Computed values

ThB12 [Fm-3m] (+2.4% biaxial strain in the (111) plane) was studied in DFT-r2SCAN, where its electronic density of states near the Fermi level (within about 0.4 eV) equals 0.129 states/eV per atom, its E(ε) − E(0) equals 17.81 meV per atom and its direction-averaged in-plane stress σ<sub>ip</sub> (positive for tension) equals 13.41 GPa.
rubidium copper trifluoride (RbCuF<sub>3</sub>) [Pm-3m] (with the lattice vectors of RbFeF<sub>3</sub>) was studied in SCAN, where its electronic density of states near the Fermi level (within about 0.4 eV) equals 0.374 states/eV per atom.
Within PBE+D3(BJ), WMo2ReS8 [Cm] (-4.5% uniaxial strain along [010]) is found to have an electronic density of states near the Fermi level (within about 0.4 eV) of 0.201 states/eV per atom, an E(ε) − E(0) of 24.26 meV per atom and a uniaxial stress (tension positive) of -10.68 GPa.
Within GFN1-xTB (tight binding), Ge<sub>11</sub>C [P3m1] (+1.6% biaxial strain parallel to (0001)) is found to have an electronic density of states near the Fermi level (within about 0.4 eV) of 0.156 states/eV per atom, an E(ε) − E(0) of 5.468 meV per atom and a direction-averaged in-plane stress σ<sub>ip</sub> (positive for tension) of 2.283 GPa.
PTaO<sub>4</sub> [Cmcm] (with the lattice vectors of PVO<sub>4</sub>) was studied in DFT-PBE, where its electronic density of states near the Fermi level (within about 0.4 eV) equals 0.525 states/eV per atom.
Within DFT-PBEsol, Ta<sub>2</sub>W<sub>2</sub>GeSi<sub>7</sub> [Imm2] is found to have an electronic density of states near the Fermi level (within about 0.4 eV) of 0.258 states/eV per atom.
TaSi5C3Ge3 [Cm] was studied in GFN1-xTB (tight binding), where its electronic density of states near the Fermi level (within about 0.4 eV) equals 0.368 states/eV per atom.
Sn<sub>5</sub>Si<sub>7</sub> [Cm] (+2% equibiaxial strain in (001), other strain components zero) was studied in DFT-PBEsol, where its electronic density of states near the Fermi level (within about 0.4 eV) equals 0.097 states/eV per atom, its E(ε) − E(0) equals 9.474 meV per atom and its direction-averaged in-plane stress σ<sub>ip</sub> (positive for tension) equals 2.854 GPa.
Hf3C2N [C2/m] (+2.25% biaxial strain in the (010) plane, other dimensions held) was studied in DFT-r2SCAN, where its electronic density of states near the Fermi level (within about 0.4 eV) equals 0.183 states/eV per atom, its E(ε) − E(0) equals 23.91 meV per atom and its direction-averaged in-plane stress σ<sub>ip</sub> (positive for tension) equals 13.56 GPa.
Al<sub>6</sub>N<sub>5</sub>As [Cm] was studied in DFT-PBEsol, where its electronic density of states near the Fermi level (within about 0.4 eV) equals 0.033 states/eV per atom.
Within DFT (LDA), Ti<sub>3</sub>SiSe<sub>8</sub> [C2/m] is found to have an electronic density of states near the Fermi level (within about 0.4 eV) of 0.373 states/eV per atom.
Within DFT-PBEsol, Ba<sub>3</sub>Au<sub>2</sub> [R-3] (+1% biaxial strain parallel to (0001)) is found to have an electronic density of states near the Fermi level (within about 0.4 eV) of 0.847 states/eV per atom, an E(ε) − E(0) of 0.527 meV per atom and a direction-averaged in-plane stress σ<sub>ip</sub> (positive for tension) of 0.232 GPa.
Within DFT-PBEsol, NbMo<sub>2</sub>N<sub>3</sub> [P-6m2] (+0.5% biaxial strain parallel to (10-10)) is found to have an electronic density of states near the Fermi level (within about 0.4 eV) of 0.428 states/eV per atom, an E(ε) − E(0) of 1.009 meV per atom and a direction-averaged in-plane stress σ<sub>ip</sub> (positive for tension) of 3.506 GPa.
Within DFT-PBE, TaNb5C6 [P-6] is found to have an electronic density of states near the Fermi level (within about 0.4 eV) of 0.540 states/eV per atom.
W<sub>3</sub>NbS<sub>7</sub>Se [P3m1] was studied in GFN1-xTB (tight binding), where its electronic density of states near the Fermi level (within about 0.4 eV) equals 0.247 states/eV per atom.
MgZn2-type Be<sub>2</sub>Cr was studied in DFT-PBEsol (remark: doubtful), where its electronic density of states near the Fermi level (within about 0.4 eV) equals 0.378 states/eV per atom.
Within DFT-PBE, HfZrMo<sub>4</sub>N<sub>6</sub> [P3m1] is found to have an electronic density of states near the Fermi level (within about 0.4 eV) of 0.392 states/eV per atom.
Sr<sub>3</sub>TiRuO<sub>7</sub> [I4mm] was studied in r2SCAN+rVV10, where its electronic density of states near the Fermi level (within about 0.4 eV) equals 0.134 states/eV per atom and its spin polarisation near the Fermi level equals -61.81 %.
Within AM05, Hf<sub>3</sub>Ti<sub>4</sub>N<sub>7</sub> [R-3m] is found to have an electronic density of states near the Fermi level (within about 0.4 eV) of 0.373 states/eV per atom.
WMoTe<sub>4</sub> [P2<sub>1</sub>/m] was studied in PBE+D3(BJ), where its electronic density of states near the Fermi level (within about 0.4 eV) equals 0.332 states/eV per atom.
TiTaNbCo<sub>9</sub> [P4mm] (+1.5% biaxial strain parallel to (110)) was studied in DFT-PBEsol, where its electronic density of states near the Fermi level (within about 0.4 eV) equals 1.191 states/eV per atom, its E(ε) − E(0) equals 7.844 meV per atom and its direction-averaged in-plane stress σ<sub>ip</sub> (positive for tension) equals 7.487 GPa.
rhombohedral Sb [R-3m] was studied in PBE+SOC (remark: doubtful), where its electronic density of states near the Fermi level (within about 0.4 eV) equals 0.164 states/eV per atom.
TaW7N8 [Fmm2] was studied in DFT (LDA), where its electronic density of states near the Fermi level (within about 0.4 eV) equals 0.456 states/eV per atom.
PbSi<sub>2</sub> [P3m1] (with the lattice vectors of SnSi<sub>2</sub>) was studied in DFT-r2SCAN, where its electronic density of states near the Fermi level (within about 0.4 eV) equals 0.138 states/eV per atom.